Q: What does PBEsol with a finer k-mesh on r2SCAN+rVV10 geometries give for the Rh(111)/Pca2_1-Hf₀.₅Zr₀.₅O₂(111)/Rh(111) junction in short circuit (6 cation planes thick, ordered alloy, fcc Rh strained to fit the film, abrupt single-domain model, polarization counted from cubic fluorite, with 1/2 O removed and 1/2 F added for each outermost cation at its top interface, polarized toward the top interface) (remark: not checked against measurements; includes any change in the interface's reconstruction)?
A: The energy change from the stoichiometric interface (relative to O2 and F2 at 0 K, uncorrected) is -0.29 eV per O replaced.